DFT results

When a Ga atom (bonded to 5 O; 2.69 Å from the defect) at interstitial H (charge +1; as a hydroxyl; nearest metals Zn at 2.5 Å, In at 2.6 Å, Zn at 2.6 Å, Ga at 2.7 Å and Zn at 2.9 Å) in low-density a-InGaZnO4 (ρ = 5.53 g/cm³) is calculated with r²SCAN (remark: such values missed their lab check; a learned potential made the glass; the structure isn't a minimum in HSE06; includes a lasting rearrangement of the glass), the quadrupole interaction constant C_Q of the ⁷¹Ga nucleus is 18.5 MHz and the asymmetry parameter of the nuclear quadrupole interaction is 0.34.
We ran transition-state theory on r2SCAN+rVV10 on the reaction Hf(OtBu)4 → Hf(OtBu)3* + OtBu* (Hf(OtBu)4 = tetrakis(tert-butoxo)hafnium) at a full inhibitor layer of pyridine (bound by pyridine → C5H4N* + ½ H2; 4.7 per nm²) on pristine Cu(111) (1.48 nm² periodic slab, gas held at 10 Pa) (remark: not checked against measurements; a surface atom is drawn up, over an unknown barrier; from a constrained structure, not a true saddle; the final products' energy is unknown; with estimated vibrations) and found that its log10 of the net turnover frequency in s⁻¹ at 150 °C, neglecting competing reactions is -46.0, its log10 of the net turnover frequency in s⁻¹ at 250 °C, neglecting competing reactions is -38.1 and its log10 of the net turnover frequency in s⁻¹ at 350 °C, neglecting competing reactions is -32.7.
We ran LDA on tetragonal P42/nmc HfO2 with Pr substituting 6.25% of the cation sites and charge-compensating vacancies on 1.56% of the O sites (zero external stress, random alloy modelled by one Hf30Pr2O63 SQS) (remark: not checked against measurements; the tetragonal cell is distorted, and is tetragonal only on average) and found that its pseudocubic lattice parameter, shortest axis is 5.052 Å, its intermediate pseudocubic lattice constant is 5.053 Å and its pseudocubic long-axis length is 5.118 Å.
We ran binary-encounter-Bethe (BEB) theory on Hartree-Fock orbitals with an ωB97M-V threshold on gaseous SH(OEt) (name: ethoxohydridosulfur) (remark: not checked against measurements) and found that its total ionization cross section at an incident electron energy of 70 eV is 10.4 Å², its total ionization cross section at an incident electron energy of 100 eV is 10.2 Å², its total ionization cross section at an incident electron energy of 200 eV is 8.15 Å², its total ionization cross section at an incident electron energy of 500 eV is 4.81 Å² and its total ionization cross section at an incident electron energy of 1000 eV is 2.92 Å².
We ran rev-vdW-DF2//r2SCAN+rVV10 on MoOCl4 adsorbed on a full inhibitor layer of acetylacetone (enol) (bound by Hacac + OH* → C5H7O2* + H2O; 3.6 per nm²) on amorphous Al2O3 film surface with an areal OH density of 7.2/nm² (slab cell with a surface area of 1.11 nm²) (remark: not checked against measurements; one patch of a glass that a learned potential made; the adsorbed precursor is ionized, so this holds only at about one per cell; the slab has a lower form) and found that its ΔE_ads for the molecularly adsorbed state (negative = stable) is -0.78 eV.
When the product complex of the gas-phase ligand exchange SnCl2 + AlH3 → SnHCl + AlH2Cl (singlet) is calculated with ωB97X-D3(BJ), the Sn-Cl internuclear distance for the bond broken in going from reactants to products is 4.43 Å, the Mayer bond order of the Sn–Cl bond broken in the reaction is 0.00, the Al-H internuclear distance for the bond broken in going from reactants to products is 3.32 Å, the Mayer bond order of the Al–H bond broken in the reaction is 0.00, the tin–hydrogen distance for the bond that the reaction forms is 1.76 Å and the MBO(Sn–H) for the bond formed during the reaction is 0.96.
When a parallel two-layer stack with GaSe (AbbA sites) below and SnSe2 (CaB sites) above (registry given bottom first, anions in caps, strained to a shared lattice constant a) is calculated with r2SCAN+rVV10 (remark: not checked against measurements), the ΔE relative to the AbbA BcA configuration is 5.33 meV per unit cell, the distance from the top atomic plane of the lower layer to the bottom atomic plane of the upper layer is 3.248 Å, the potential step (top vacuum minus bottom vacuum) is -7.9 mV, the interlayer shear mode frequency in the rigid-layer approximation is 13.0 cm-1, the interlayer breathing frequency ωLB in the rigid-layer model is 24.4 cm-1 and the interlayer electron transfer (bottom to top) is 0.37 ×10¹² cm⁻².
We ran r²SCAN on a Zn atom (bonded to 4 O at 1.86 to 2.23 Å) in amorphous In-Ga-Zn oxide (In:Ga:Zn = 5:1:3) (defect-free, quenched sample 4) (remark: such values missed their lab check; a learned potential made the glass) and found that its ⁶⁷Zn NMR quadrupolar coupling parameter C_Q is 37.8 MHz and its asymmetry parameter of the nuclear quadrupole interaction is 0.16.
When the gas-phase abstraction SiCl(CH3)3 + H → Si(CH3)3 + HCl is calculated with CCSD(T)//ωB97X-D3(BJ), the H(products) − H(reactants) at 298 K is 60.8 kJ mol⁻¹.
When O3 adsorbed on hydroxylated m-HfO2(001), 7.6 bridging OH nm⁻² (intact molecule, surface coverage 0.95 nm^-2) is calculated with r2SCAN+rVV10, the E_def(surface) is 0.15 eV, the deformation energy of the adsorbate is 0.14 eV, the interaction energy of the strained adsorbate and surface in the distortion/interaction analysis is -1.01 eV, the Ec^nl contribution to E_ads is -0.18 eV, the change in zero-point vibrational energy on adsorption is 0.02 eV and the highest harmonic wavenumber of the adsorbate is 1193 cm-1.
We ran r2SCAN on HSE06 geometries on a C-for-Si substitution neighboring a P-for-Si substitution in β-N4Si3 (P63/m) (charge 0, spin 1/2, about C1 symmetry, nucleus: Si with 4 N at 1.72 to 1.74 Å, 2.52 Å from the atom with the most spin) (remark: the isotropic part lacks core polarization) and found that its isotropic hyperfine constant a(²⁹Si) is -75.6 MHz and its silicon-29 dipolar hyperfine coupling constant (A∥ − A_iso)/2 is -3.98 MHz.
When a 6-monolayer-thick WSe2 film stacked AbA/BcB/AbA/BcB/AbA/BcB from bottom to top (sites labeled bottom to top, uppercase for anions and lowercase for cations) is calculated with HSE06 on r2SCAN+rVV10 geometries (remark: not checked against measurements), the V_2 − V_1 (mean electrostatic potential at each layer's atoms, layers numbered from the bottom) is -36.2 mV, the V_3 − V_2 (mean electrostatic potential at each layer's atoms, layers numbered from the bottom) is 44.7 mV, the V_4 − V_3 (mean electrostatic potential at each layer's atoms, layers numbered from the bottom) is -44.5 mV, the V_5 − V_4 (mean electrostatic potential at each layer's atoms, layers numbered from the bottom) is 44.1 mV and the V_6 − V_5 (mean electrostatic potential at each layer's atoms, layers numbered from the bottom) is -51.6 mV.